We ran rev-vdW-DF2 on the band of the bend of OH bonded to Si (mixed with the rock of CH3 bonded to N; antisymmetric N-C stretch of CH3 bonded to N; the highest in wavenumber of 3 such; one mode per cell) at the reacting site after the step O-H* + HfCp(NMe2)3 → O-Hf(C5H5)(NMe2)2* + HNMe2 on hydroxylated α-cristobalite SiO2(101) (single silanols, 4.9 OH/nm²) (supercell cross-section 1.6 nm²) (remark: not checked against measurements; the product may have lower forms) and found that its infrared intensity per cell for polarization perpendicular to the surface is 72 km/mol.
When the band of the antisymmetric Si-Cl stretch of Cl bonded to Si (one mode per cell) at the reacting site after the step SiCl2(g) → SiCl2* (at neighbouring atoms of two dimers in one row (bare Ge and bare Ge)) on clean Si(001)-2×1 (2.4 nm² cell) is calculated with PBEsol (remark: not checked against measurements; the product may have lower forms; rough, from few k-points), the total in-plane IR intensity per cell (both components added) is 51 km/mol.